First-principles data

| Crystal | Space group | Case | Theory | Remark | Result |
|---|---|---|---|---|---|
| Zn4SeS3 | P-43m | Si_i, alloy with an ordered atomic arrangement | r2SCAN | - | Bader charge of the Si atom (defect charge +2) 0.92 e; Bader charge of the Si atom (defect charge +1) 0.92 e; Bader charge of the Si atom (defect charge 0) 0.75 e; Bader charge of the Si atom (defect charge -1) 0.39 e; Bader charge of the Si atom (defect charge -2) 0.26 e |
| MgZn7Se8 | F-43m | Si_i, alloy with an ordered atomic arrangement | r2SCAN | the guest may have taken a host atom's site | Bader charge of the Si atom (defect charge +4) 2.13 e |